Calculated properties

Task: estimate the DFT-PBEsol result for Fe7Al (space group I4/mmm, No. 139) ((001) plane strained biaxially by +2.4%).
Answer: DOS within ~0.2 eV of E_F 1.108 states/eV per atom, degree of spin polarisation around E_F -0.01 %, largest single-site spin moment (m_max) 2.249 μ_B, MAE (positive for easy axis) -0.023 meV atom⁻¹, uniaxial magnetocrystalline anisotropy constant K_u (positive for easy axis) -0.321 MJ/m³ and orbital part of the moment on the most strongly magnetic element 0.052 μ_B

Q: What does mBEEF give for Y2AgCd (space group P4/mmm, No. 123) ((001) plane strained biaxially by +3.6%)?
A: The DOS within ~0.2 eV of E_F is 0.691 states/eV per atom, the average band velocity magnitude at E_F is 4.404 10⁵ m/s and the average of the two in-plane principal stresses (tension taken as positive) is 3.381 GPa.

Task: estimate the MS-PBEl result for Sr2CoPd3Ga4 (space group P-4m2, No. 115).
Answer: DOS within ~0.2 eV of E_F 0.531 states/eV per atom, degree of spin polarisation around E_F -4.41 % and largest single-site spin moment (m_max) 1.427 μ_B

Q: What does DFT-PBEsol give for Ru2Ta2C3 (space group C2/m, No. 12) (in the unit cell of Cr2Ta2C3)?
A: The DOS within ~0.2 eV of E_F is 0.512 states/eV per atom, the Hill shear modulus is 133.7 GPa, the Young's modulus (Voigt–Reuss–Hill average) is 358.9 GPa, the ν_H is 0.342, the longitudinal sound speed in the polycrystalline material is 6.449 km s⁻¹ and the transverse wave speed c_T in a polycrystalline solid is 3.163 km s⁻¹.

Q: What does GAM give for CrCo8 (space group I4/mmm, No. 139)?
A: The DOS within ~0.2 eV of E_F is 1.155 states/eV per atom, the degree of spin polarisation around E_F is -35.67 % and the largest single-site spin moment (m_max) is 2.710 μ_B.

Task: estimate the DFT-PBEsol result for MoCr2C (space group Cmcm, No. 63) (uniaxial [100] strain of +1.5%).
Answer: DOS within ~0.2 eV of E_F 0.723 states/eV per atom, strain energy E_s 2.390 meV atom⁻¹ and longitudinal stress in uniaxial tension (+) or compression (−) 5.228 GPa

Q: What does DFT-PBEsol give for Ni5Ag3 (space group Fmmm, No. 69) (uniaxial [100] strain of -2.4%)?
A: The DOS within ~0.2 eV of E_F is 1.398 states/eV per atom, the degree of spin polarisation around E_F is -64.31 %, the largest single-site spin moment (m_max) is 0.471 μ_B, the strain energy E_s is 4.532 meV atom⁻¹ and the longitudinal stress in uniaxial tension (+) or compression (−) is -5.064 GPa.

Task: estimate the DFT-HSE06 result for Ga (space group R-3m).
Answer: DOS within ~0.2 eV of E_F 0.354 states/eV per atom

Task: estimate the BEEF-vdW result for Ni3Cu7 (space group C2/m, No. 12).
Answer: DOS within ~0.2 eV of E_F 0.556 states/eV per atom

Q: What does DFT-HSE06 give for In3N2As (space group I-4m2, No. 119)?
A: The DOS within ~0.2 eV of E_F is 0.109 states/eV per atom.

Task: estimate the DFT-HSE06 result for SnBiAs2 (space group R3m, No. 160).
Answer: DOS within ~0.2 eV of E_F 0.478 states/eV per atom and average band velocity magnitude at E_F 6.469 10⁵ m/s

Task: estimate the DFT-PBEsol result for La4GeAsTe2 (space group P2/m, No. 10) ((010) plane strained biaxially by +0.5%).
Answer: DOS within ~0.2 eV of E_F 0.338 states/eV per atom, strain energy E_s 0.550 meV atom⁻¹ and average of the two in-plane principal stresses (tension taken as positive) 0.575 GPa

Task: estimate the TM result for beta-tungsten diphosphide (+1.2% [100]/[001] shear strain).
Answer: DOS within ~0.2 eV of E_F 0.180 states/eV per atom

Task: estimate the DFT-PBEsol result for Au4Si (space group I-42m, No. 121).
Answer: DOS within ~0.2 eV of E_F 0.123 states/eV per atom

Q: What does DFT-r2SCAN give for Co6BSn2 (space group P-62m)?
A: The DOS within ~0.2 eV of E_F is 0.680 states/eV per atom, the degree of spin polarisation around E_F is -71.14 % and the largest single-site spin moment (m_max) is 1.481 μ_B.

Task: estimate the MS2 result for Pt6GaSn (space group Fm-3m, No. 225) (under 12 GPa).
Answer: DOS within ~0.2 eV of E_F 0.457 states/eV per atom